Calculated properties

Calculations on HCl/porous graphene (one molecule, free-standing sheet, one C6 ring removed, 6 rim atoms with one H each) (at the penetration transition state) with r2SCAN+rVV10 yield a shortest distance from the molecule's H to the sheet's C of 2.05 Å, a Cl-H bond length in the molecule of 1.298 Å, a widening of the opening (mean in-plane move of the nearest atoms away from the guest) of 0.12 Å, a largest displacement of an atom of the sheet of 1.42 Å, a deformation energy of the sheet of 0.99 eV and a net spin moment of 0.00 μB.